Calculated properties

Ga-Zn-O in the amorphous phase (Ga:Zn at. ratio 5:1), Ga atom (bonded to 5 O; 3.84 Å from the defect) at an O vacancy holding one H (charge +1; as H on metal; the missing O was bonded to 2 Ga and 1 Zn; nearest metals Ga at 1.6 Å, Zn at 2.3 Å, Ga at 2.8 Å, Ga at 2.8 Å and Ga at 3.2 Å) by DFT (r2SCAN) (remark: such values missed their lab check; a learned potential made the glass) -> quadrupole coupling C_Q of ⁷¹Ga -11.1 MHz, field-gradient asymmetry η 0.33